formula; system; method; remark; result
F-43m phase of InP with Se-for-P substitution at 6.25% of the P positions (doping level 1.2×10²¹ cm⁻³); periodic impurity array (q = 0), undoped r2SCAN+rVV10 latt. params., w/o SOC; TASK on r2SCAN geometries; "the same calculation in HSE06 missed its lab check; the sampled k-points may miss some valleys"; "blue shift of the absorption edge of the undoped host at the same electron concentration in jellium 0.937 eV; optical effective mass of the undoped host with the same number of electrons added in a jellium background 0.308 m_0; bare plasma energy of the jellium-doped host at the same electron density 2.34 eV"
GaN (P63mc) with Zn on 1.39% of the Ga sites (6.1×10²⁰ cm⁻³); periodic array of neutral dopants, at the undoped r2SCAN lattice, no spin-orbit coupling; LAK on r2SCAN geometries; the same calculation in HSE06 missed its lab check; "increase in the optical gap ΔE_g,opt (undoped host, rigid bands, equal hole density) 0.170 eV; conductivity effective mass of the undoped host with the same number of holes in the rigid-band model 1.49 m_0; unscreened intraband plasma energy ħω_p of the dopant-free host with the Fermi level rigidly shifted to the same hole density 0.751 eV"